First-principles data

GeSe (100)/RbHoS2 (11-20) stack
functional: r²SCAN+rVV10 with HSE06 band edges
remark: 4f levels left out
valence band step from RbHoS2 to GeSe: 1.40 eV
conduction band step from RbHoS2 to GeSe: -0.425 eV

CaO3Sr2 in No. 164
functional: DFT (r2SCAN)
density: 4.55 g/cc
ΔE vs. competing phases: 25 meV/atom
E_coh: 5.40 eV atom⁻¹

NbRu (111) deposited on PbClF (001), fit 2
functional: r²SCAN+rVV10
minimum interfacial distance: 2.47 Å
interfacial dipole shift: -0.120 eV

Cr3Ti on amorphous ZrO2
functional: DFT (r2SCAN)
remark: a learned potential made the glass
work function of the separated electrode: 3.70 eV
unrelaxed W_sep: 3.63 J/m²

hexagonal MoS2 (0001) deposited on NaScO2 (0001)
functional: r²SCAN+rVV10
ideal work of separation: 0.410 J/m²
minimum interfacial distance: 3.03 Å
interfacial dipole shift: 2.43 eV

N5Sc6 in No. 12
functional: DFT (r2SCAN)
formation energy: -2.00 eV atom⁻¹

CuZn (110) on Sr2TiO4 (001)
functional: r²SCAN+rVV10
interface spacing: 2.81 Å

stack of two Sb2Se2S monolayers
functional: r²SCAN+rVV10
interlayer normal stiffness: 41.0 GPa/nm
tangential interface stiffness (Kt): 15.7 GPa/nm
vertical distance between the layers' facing surface atoms: 2.82 Å

In0.5625Al0.4375As0.9375P0.0625–In0.5625Al0.0625Ga0.375As heterointerface grown on In0.625Ga0.375As(001)
functional: HSE06+SOC
conduction band step from In0.5625Al0.4375As0.9375P0.0625 to In0.5625Al0.0625Ga0.375As: -0.433 eV
valence band step from In0.5625Al0.0625Ga0.375As to In0.5625Al0.4375As0.9375P0.0625: -0.210 eV
calculated bandgap of In0.5625Al0.4375As0.9375P0.0625: 1.28 eV
calculated bandgap of In0.5625Al0.0625Ga0.375As: 0.641 eV

Ti5Si4 (001) deposited on HfRu (100), fit 4
functional: r²SCAN+rVV10
ideal work of separation: 4.67 J/m²
minimum interfacial distance: 2.28 Å
Φ(Ti5Si4) − Φ(HfRu): 0.0192 eV

HfN (100) on top of Ag2SiO3 (001)
functional: r²SCAN+rVV10 with HSE06 band edges
remark: this method failed a lab check: a barrier's change between two metals on one substrate
n-type barrier height: 0.252 eV
p-type barrier height: 1.77 eV

ferroelectric orthorhombic HfO2 (110)/BeSe (110) stack
functional: r²SCAN+rVV10 with HSE06 band edges
valence band step from BeSe to HfO2: -4.08 eV
conduction band step from BeSe to HfO2: -1.37 eV